First-principles data

crystal & space group & case & theory & remark & ²⁷Al CQ [MHz] & net unpaired spin inside the atomic Voronoi polyhedron [electrons] \\
\hline
HfO₂ & Pca2₁, orthorhombic & aluminum substitutional on hafnium adjacent to a nitrogen substitutional on oxygen, charge -1, spin 1/2, on the O site with 3 Hf at a mean 2.10 Å, about C1 symmetry, nucleus: Al with 5 O at 1.92 to 2.09 Å and 1 N at 1.97 Å, part of the defect, 1.97 Å from the atom with the most spin & r2SCAN on HSE06 geometries & the electron may be partly the host's own & -6.64 & -0.005 \\